Computed values

infinite-layer SrCuO2 (P4/mmm), Se substituting for Cu, 1 in 8 / r²SCAN+rVV10 / density of states within about 0.4 eV of the Fermi energy: 0.221 states/eV per atom
AlCuTi (#107) / DFT-HSE06 / density of states within about 0.4 eV of the Fermi energy: 0.465 states/eV per atom
IrRhTa (#194), neutral Rh vacancy, 36-atom cell / N12 / density of states within about 0.4 eV of the Fermi energy: 0.618 states/eV per atom
ScTiCu4Al2 (P4/mmm), neutral Sc-on-Cu antisite, 32-atom cell / DFT-HSE06 / density of states within about 0.4 eV of the Fermi energy: 0.318 states/eV per atom
PtRu6 (#164), Ni dopant on a Pt site, 12.5% Ni / DFT-r2SCAN / density of states within about 0.4 eV of the Fermi energy: 0.885 states/eV per atom
La2PdAs2 (P63/mmc) / DFT-HSE06 / density of states within about 0.4 eV of the Fermi energy: 0.156 states/eV per atom
RhGa4Al (I4/mcm), Fe substituting for Al, 25% Fe / DFT-r2SCAN / density of states within about 0.4 eV of the Fermi energy: 0.367 states/eV per atom / spin polarization ratio near the Fermi energy: 0.08 % / M_tot per cell: 2.746 μB / largest on-site spin moment: 2.970 μB
C4FeHgN4S4 (#82) / DFT-HSE06 / density of states within about 0.4 eV of the Fermi energy: 0.000 states/eV per atom / largest on-site spin moment: 3.353 μB
MnPd14W (#123), neutral antisite W on the Pd sublattice (site 3 of 5), 32-atom cell / HSE12 / density of states within about 0.4 eV of the Fermi energy: 0.414 states/eV per atom / spin polarization ratio near the Fermi energy: -7.27 % / M_tot per cell: 8.169 μB / largest on-site spin moment: 4.525 μB
Cu3Pt5 (#166) / DFT (LDA) / density of states within about 0.4 eV of the Fermi energy: 0.717 states/eV per atom
Ca2PtSrY (#123), neutral Sr vacancy, 30-atom cell / DFT-PBEsol / density of states within about 0.4 eV of the Fermi energy: 0.780 states/eV per atom
CaSr2Zn9 (#12) / r²SCAN+rVV10 / density of states within about 0.4 eV of the Fermi energy: 0.431 states/eV per atom